Compound	Space group	lab value	Theory	Result
MnFeO3	Ibca	MnFeO3 (bixbyite, Ia-3): density 5.032 g/cm³ (X-ray)	r²SCAN+U	mass per unit volume 5.00 g/cc; formation energy ΔE_cp relative to the most competing phases 17 meV per atom
Ag2MgO2	P41212	-	DFT-r2SCAN	mass per unit volume 6.34 g/cc; formation energy ΔE_cp relative to the most competing phases 43 meV per atom; atomization energy per atom 3.86 eV/atom
K8MnGa4Al3O16(OH)4	P1	-	DFT-r2SCAN	mass per unit volume 3.07 g/cc; formation energy ΔE_cp relative to the most competing phases 30 meV per atom; atomization energy per atom 4.50 eV/atom
Ca3Zn2S5	Pnma	-	DFT-r2SCAN	mass per unit volume 3.13 g/cc; formation energy ΔE_cp relative to the most competing phases 55 meV per atom; atomization energy per atom 4.20 eV/atom
ferric phosphate	P-1	FePO4 (phase not stated): density 3.04 g/cm³	r²SCAN+U	mass per unit volume 3.60 g/cc
Lu2Ta3ReRu8OsSn5	Pmm2	-	DFT-r2SCAN	mass per unit volume 13.45 g/cc; formation energy ΔE_cp relative to the most competing phases 101 meV per atom; atomization energy per atom 6.11 eV/atom; density of states at the Fermi level 0.17 per eV per atom
Rb2(NH2)Cl	R-3m	-	r²SCAN+rVV10	mass per unit volume 2.84 g/cc; formation energy ΔE_cp relative to the most competing phases 253 meV per atom; atomization energy per atom 2.87 eV/atom
Sr2Ga3Si4	P21/m	-	DFT-r2SCAN	mass per unit volume 4.03 g/cc; formation energy ΔE_cp relative to the most competing phases 58 meV per atom; atomization energy per atom 3.77 eV/atom; density of states at the Fermi level 0.19 per eV per atom
Ca2TiVN4	P21/m	-	DFT-r2SCAN	mass per unit volume 3.78 g/cc; formation energy ΔE_cp relative to the most competing phases 71 meV per atom; atomization energy per atom 5.56 eV/atom; density of states at the Fermi level 0.09 per eV per atom
Mn2IrO6	Pnnm	-	r²SCAN+U	mass per unit volume 7.37 g/cc; formation energy ΔE_cp relative to the most competing phases 15 meV per atom; density of states at the Fermi level 0.28 per eV per atom
LaNbO3	P-1	-	DFT-r2SCAN	mass per unit volume 6.51 g/cc; formation energy ΔE_cp relative to the most competing phases 71 meV per atom; atomization energy per atom 6.94 eV/atom
ScTi2Mn	F-43m	-	DFT-r2SCAN	mass per unit volume 4.39 g/cc; formation energy ΔE_cp relative to the most competing phases 24 meV per atom; atomization energy per atom 4.19 eV/atom; density of states at the Fermi level 0.53 per eV per atom